bare, unpassivated NiSi(010) (space group No. 62, Pnma setting, b shortest), surface Ni atom (bonded to 4 Si, and to C and Zn of the adsorbate; 0.2 Å above the adsorbate-free surface's top heavy atom) beside reacted ZnMe2 (split into CH3Zn (on Ni and Si) and CH3 (on Si)), surface concentration Γ = 0.89 nm⁻²
functional: r2SCAN ΔSCF on r2SCAN+rVV10 geometries
remark: its lab check passed, but had no case like this; the thin slab distorts; the surface is metastable, as it has a lower form; its calibration, in a metal, may not carry over; other products may be lower
Ni 2p3/2 core-level binding energy relative to E$_{F}$ (calibrated against one experimental peak): 852.95 eV

amorphous multicomponent oxide with In, Ga and Zn cations in a mole ratio of 2:1:1, O atom (bonded to 1 Ga and 3 Zn; 3.65 Å from the defect) at interstitial H (charge +1; as a hydroxyl; nearest metals Zn at 2.5 Å, Ga at 2.5 Å, In at 2.6 Å, Ga at 2.7 Å and In at 2.8 Å)
functional: r²SCAN
remark: not checked against measurements; a learned potential made the glass; without the cell's charged background, about 0.2 eV higher per unit of positive charge; with the core hole its sign may differ
initial-state O 1s core-level shift (CLS) from the mean O binding energy in the defect-free film: 0.43 eV
initial-state O 1s core-level binding energy shift relative to the same atom in the defect-free structure: -0.07 eV

Si dangling bond (backed by two O and one Si) with added F near the interface of SiO2 on Si(110), 1.4 angstroms inside the SiO$_{2}$ (amorphous) from interface 1
functional: r²SCAN
remark: one site in one model; shallow levels aren't counted; a lower structure may be missing
charge state of lowest formation energy over the whole Si band gap: 0.00 e

gas-phase dissociative ionization e⁻ + HMe-amd → CH3NCCH3 + NHMe⁺ (rearranged) + 2 e⁻, parent molecule: N,N'-dimethylacetamidine
functional: PBE0-D3(BJ)//ωB97X-D3(BJ)
thermodynamic threshold (T = 0 K): 9.92 eV